DFT results

The (11-20) surface of In2AlSb2As in P3m1 (6.6 Å film) was studied in DFT-PBE, where its ionization energy equals 4.65 eV.